DFT results

reaction H2* + I* → HI* + H* on Mo(111) by r2SCAN+rVV10//rev-vdW-DF2 (remark: not checked against measurements) → energy change of the surface reaction, each species adsorbed on its own 1.62 eV
dissociation of adsorbed CH3CNHC into adsorbed CH3CNC and H on Ru(10-15) by rev-vdW-DF2 (remark: not checked against measurements) → energy change of the surface reaction, each species adsorbed on its own -0.03 eV